wurtzite AlN (#186), W_Al, charge -1, spin 2, about Cs symmetry, nucleus: Al with 4 N at 1.83 to 1.90 Å, 3.32 Å from the atom with the most spin, mean of 2 alike
functional: DD-PBE0 on HSE06 geometries
remark: sensitive to the k-mesh
²⁷Al CQ: -3.67 MHz
net spin within the atom's Voronoi cell: 0.024 electrons